DFT results

- Hg<sub>2</sub>ClBr<sub>3</sub>, 2D slab: PBE mean distance to the nearest neighbour 2.460 Å, height between the outermost atoms 3.350 Å, lattice constant b 13.81 Å
- AlBa<sub>2</sub>PSe<sub>6</sub> [P4/mmm, tetragonal], using the Ba<sub>2</sub>AlVSe<sub>6</sub> cell parameters: PBE mean distance to the nearest neighbour 2.705 Å, mean distance from the P site to its 6 nearest neighbours 2.502 Å
- K<sub>10</sub>N<sub>3</sub>I [P-6m2, hexagonal], +3.6% strain along [0001], no Poisson relaxation: PBEsol mean distance to the nearest neighbour 2.928 Å, shortest distance from I to its first shell of neighbours 4.044 Å, longest distance from I to its first shell of neighbours 4.044 Å
- In<sub>2</sub>SeS [Pmn2<sub>1</sub>, orthorhombic], (001) biaxial strain, ε<sub>∥</sub> = +1.6%, ε<sub>⊥</sub> = 0: r2SCAN mean distance to the nearest neighbour 2.571 Å, shortest distance from Se to its first shell of neighbours 2.645 Å, longest distance from Se to its first shell of neighbours 2.677 Å